3C-SiC (space group F-43m), Ru on Si's site, 3C polytype, charge +1, spin 1/2, about D2d symmetry, nucleus: Si with 4 C at 1.88 to 1.90 Å, 3.12 Å from the atom with the most spin, mean of 8 alike by DD-PBE0 on HSE06 geometries (remark: the isotropic part lacks core polarization) -> ²⁹Si isotropic hf coupling (Axx + Ayy + Azz)/3 -6.29 MHz, ²⁹Si anisotropic hyperfine parameter b (with A∥ = a + 2b) -1.23 MHz
Si2N2O (space group Cmc21), Cr on Si's site, charge +1, spin 1/2, about C1 symmetry, nucleus: Si with 1 O at 1.61 Å and 3 N at 1.70 to 1.77 Å, 3.0 Å from the atom with the most spin by DD-PBE0 on HSE06 geometries (remark: the isotropic part lacks core polarization) -> ²⁹Si isotropic hf coupling (Axx + Ayy + Azz)/3 -24.4 MHz, ²⁹Si anisotropic hyperfine parameter b (with A∥ = a + 2b) -2.14 MHz
BN (space group F-43m), O on N's site next to Si on B's site, charge +1, spin 1/2, about Cs symmetry, nucleus: Si with 1 O at 1.66 Å and 3 N at 1.69 to 1.75 Å, part of the defect, 2.54 Å from the atom with the most spin by PBEsol on HSE06 geometries (remark: this charge is never the stable one; the isotropic part lacks core polarization) -> ²⁹Si isotropic hf coupling (Axx + Ayy + Azz)/3 -117 MHz, ²⁹Si anisotropic hyperfine parameter b (with A∥ = a + 2b) -18.0 MHz
zircon (ZrSiO4), nearest-neighbor V(O)–Y(Zr) pair, charge 0, spin 1/2, about Cs symmetry, nucleus: Si with 3 O at 1.61 to 1.62 Å, with the most spin by r2SCAN on HSE06 geometries (remark: this charge is never the stable one; the isotropic part lacks core polarization) -> ²⁹Si isotropic hf coupling (Axx + Ayy + Azz)/3 -556 MHz, ²⁹Si anisotropic hyperfine parameter b (with A∥ = a + 2b) -42.7 MHz
zinc-blende SiGe (space group F-43m), Ag on Si's site, an ordered alloy, charge -1, spin 1, about C3v symmetry, nucleus: Si with 4 Ge at 2.37 to 2.41 Å, 3.9 Å from the atom with the most spin, mean of 3 alike by DD-PBE0 on HSE06 geometries (remark: the ground state is unsure; the isotropic part lacks core polarization) -> ²⁹Si isotropic hf coupling (Axx + Ayy + Azz)/3 -4.79 MHz, ²⁹Si anisotropic hyperfine parameter b (with A∥ = a + 2b) -1.11 MHz
low quartz (SiO2), Re(Si) center, charge +1, spin 1, about C2 symmetry, nucleus: Si with 4 O at 1.59 to 1.66 Å, 3.24 Å from the atom with the most spin, mean of 2 alike by DD-PBE0 on HSE06 geometries (remark: the isotropic part lacks core polarization) -> ²⁹Si isotropic hf coupling (Axx + Ayy + Azz)/3 -6.86 MHz, ²⁹Si anisotropic hyperfine parameter b (with A∥ = a + 2b) -0.99 MHz
β-Si3N4 (space group P6_3/m), Tc(Si) center, charge +2, spin 1/2, about Cs symmetry, nucleus: Si with 4 N at 1.71 to 1.78 Å, 3.05 Å from the atom with the most spin by r2SCAN on HSE06 geometries (remark: the isotropic part lacks core polarization) -> ²⁹Si isotropic hf coupling (Axx + Ayy + Azz)/3 -31.1 MHz, ²⁹Si anisotropic hyperfine parameter b (with A∥ = a + 2b) -2.66 MHz
Si, nearest-neighbor Zn(Si)–S(Si) pair, charge +1, spin 1/2, about Cs symmetry, nucleus: Si with 4 Si at 2.35 to 2.36 Å, 3.81 Å from the atom with the most spin, mean of 2 alike, the higher in isotropic coupling's size of 2 such by HSE06 (remark: probably depends on the cell's size; the isotropic part lacks core polarization) -> ²⁹Si isotropic hf coupling (Axx + Ayy + Azz)/3 -5.64 MHz, ²⁹Si anisotropic hyperfine parameter b (with A∥ = a + 2b) -3.00 MHz
monoclinic HfO2 (space group P21/c), Si on Hf's site next to Si on Hf's site, charge +1, spin 1/2, about C1 symmetry, nucleus: Si with 4 O at 1.65 to 1.71 Å, part of the defect, 3.2 Å from the atom with the most spin by PBEsol on HSE06 geometries (remark: the isotropic part lacks core polarization) -> ²⁹Si isotropic hf coupling (Axx + Ayy + Azz)/3 0.27 MHz, ²⁹Si anisotropic hyperfine parameter b (with A∥ = a + 2b) -0.26 MHz
alpha-Al2O3, nearest-neighbor Si(Al)–Si(Al) pair, charge -1, spin 1/2, about C3 symmetry, nucleus: Si with 3 O at 1.63 Å and 1 Si at 2.15 Å, part of the defect, 2.15 Å from the atom with the most spin by r2SCAN on HSE06 geometries (remark: this charge is never the stable one; the isotropic part lacks core polarization) -> ²⁹Si isotropic hf coupling (Axx + Ayy + Azz)/3 -5.56 MHz, ²⁹Si anisotropic hyperfine parameter b (with A∥ = a + 2b) -1.09 MHz
zircon-type HfSiO4, nearest-neighbor N(O)–Al(Si) pair, charge +1, spin 1/2, about C1 symmetry, nucleus: Si with 4 O at 1.60 to 1.75 Å, 2.55 Å from the atom with the most spin by DD-PBE0 on HSE06 geometries (remark: this charge is never the stable one; the isotropic part lacks core polarization) -> ²⁹Si isotropic hf coupling (Axx + Ayy + Azz)/3 -25.2 MHz, ²⁹Si anisotropic hyperfine parameter b (with A∥ = a + 2b) -3.14 MHz